Compound	Symmetry	Case	Method	Remark	Result
atomic carbon incorporated interstitially just below the (10-10)-oriented Ru surface	-	1.4 C/nm², most stable site at a depth of 2.15–4.3 Å	RPBE on rescaled rev-vdW-DF2 geometries	the same calculation in rev-vdW-DF2 missed its lab check on pure metals	absorption energy (C taken from gaseous CH4 minus 2 H2, negative if exothermic) 3.01 eV; energy relative to C on the surface 1.23 eV
Si42C10O64 model of amorphous silicon oxycarbide containing 9 at.% carbon and no hydrogen	-	one H2O molecule, at the top of the barrier for crossing a ring of 9 Si and 9 O at one periodic cell's bottleneck, centred 2.36 Å from the nearest atom of the undisturbed structure, closest gas–glass contact H–O 1.71 Å	r²SCAN+rVV10	the glass is a bond-switching model; for the intact gas, which may also react with the glass	harmonic wavenumber of the guest with the glass held still (highest mode) 3830 cm-1; harmonic wavenumber of the guest with the glass held still (2nd highest mode) 3760 cm-1; harmonic wavenumber of the guest with the glass held still (3rd highest mode) 1610 cm-1; harmonic wavenumber of the guest with the glass held still (4th highest mode) 470 cm-1; harmonic wavenumber of the guest with the glass held still (5th highest mode) 400 cm-1; harmonic wavenumber of the guest with the glass held still (6th highest mode) 340 cm-1
Ru2Al3	I4/mmm	nickel-for-aluminum substitution (NiAl), Al 2a site	r2SCAN meta-GGA	not checked against measurements	formation energy relative to that of Ni's most stable site (extreme Ru-rich limit, where a native defect costs no energy) 0.30 eV; formation energy relative to that of Ni's most stable site (extreme Al-rich limit, where a native defect costs no energy) 3.09 eV; formation energy relative to that of Ni's most stable site (chemical potentials midway between their two extremes) 1.32 eV
aqueous [Ru(NH3)3(H2O)3]³⁺ ion	-	octahedral, spin multiplicity 2	ωB97M-V/SMD//B3LYP-D4 with 12 explicit outer waters	-	total intrinsic atomic orbital charge on the outer waters 0.70 e
zincblende SiGe	-	pair made of a missing silicon atom and a phosphorus-for-germanium substitution (VSi–PGe), an ordered alloy, charge -1, spin 1, about C3v symmetry, nucleus: Ge with 4 Si at 2.40 to 2.41 Å, 4.09 Å from the atom with the most spin, mean of 3 alike	DD-PBE0 on HSE06 geometries	the ground state is unsure	net spin on the atom (in its Voronoi cell) 0.026 electrons
Sb impurity at the Σ5 (210)[001] symmetric tilt grain boundary in face-centered cubic Cu	-	one segregated atom for every 0.86 nm² of boundary	r2SCAN meta-GGA	only its sign was checked against measurements	Rice-Wang change in the work of separation per solute atom (negative if embrittling) (solute at its most stable site on either fracture surface) -1.45 eV; change in the work of separation per area (solute at its most stable site on either fracture surface) -0.27 J/m²
β-Si3N4	-	pair made of a magnesium-for-silicon substitution and a hafnium-for-silicon substitution (MgSi–HfSi), charge -1, C1 but nearly Cs symmetry, local vibrational mode: the highest of 2, mostly of atoms other than the defect's Mg	HSE06 at r²SCAN's lattice	-	harmonic wavenumber 1228 cm-1
hexagonal GaN	-	tantalum-for-gallium substitution (TaGa), ground-state structure at each charge state q	HSE06 hybrid DFT	not checked against measurements	transition level above valence band (+2/+1) 2.95 eV; pressure coefficient of the transition level's height above the valence band (+2/+1) -4 meV/GPa; pressure coefficient of the transition level's depth below the conduction band (+2/+1) 42 meV/GPa